Task: estimate the r2SCAN+U result for Ba2CrRuO6 in Fm-3m (gap: own, wavelength: 589, thickness: 500).
Answer: theoretical absorption onset offset E_onset − Eg 0.40 eV, theoretical Kane parameter Ep for the transition across the lowest direct bandgap 0.00 eV, spread in the absorption edge across light polarizations 0.00 eV, abs. coeff. (589 nm) 12.36 per μm, theoretical maximum solar cell efficiency for a film 500 nm thick 21.9 % and real part of the complex refractive index at 589 nm 2.57

Task: estimate the an independent-particle absorption spectrum (r2SCAN, shifted to HSE06's gap) result for lanthanum(III) selenide in P-3m1 (gap: HSE06, wavelength: 589, thickness: 500).
Answer: theoretical absorption onset offset E_onset − Eg 0.15 eV, spread in the absorption edge across light polarizations 0.16 eV, abs. coeff. (589 nm) 0.00 per μm, theoretical maximum solar cell efficiency for a film 500 nm thick 8.8 %, real part of the complex refractive index at 589 nm 2.88 and Δn at 589 nm 0.040

Task: estimate the an independent-particle absorption spectrum (r2SCAN, shifted to G0W0's gap) result for tetragonal lithium metaborate (gap: G0W0, wavelength: 589, thickness: 500).
Answer: theoretical absorption onset offset E_onset − Eg 1.09 eV, spread in the absorption edge across light polarizations 0.15 eV, abs. coeff. (589 nm) 0.00 per μm, theoretical maximum solar cell efficiency for a film 500 nm thick 0.0 %, real part of the complex refractive index at 589 nm 1.61 and Δn at 589 nm 0.008

Q: What does an independent-particle absorption spectrum (r2SCAN+rVV10, shifted to HSE06's gap) give for lead(II) fluoride in P-62m (gap: HSE06, wavelength: 589, thickness: 500)?
A: The theoretical absorption onset offset E_onset − Eg is 0.38 eV, the spread in the absorption edge across light polarizations is 1.09 eV, the abs. coeff. (589 nm) is 0.00 per μm, the theoretical maximum solar cell efficiency for a film 500 nm thick is 0.0 % and the constringence is 33.1.